DFT results

formula	space group	system	functional	remark	r2SCAN activation energy for dissociation of adsorbed CH₄ [eV]	energy barrier for dissociating gaseous CH₄ on the surface (r²SCAN) [eV]	r2SCAN transition-state energy for CH₄ dissociation [eV]
ScWTc₂	Fm3̄m, cubic	(110) slab	r2SCAN	on (110), next to Sc and Tc	0.48	0.361	0.36
Bi₅Ga₂O₁₂	C2/m, monoclinic	(100) slab	r2SCAN	on (100), nearest to O	1.42	1.295	1.30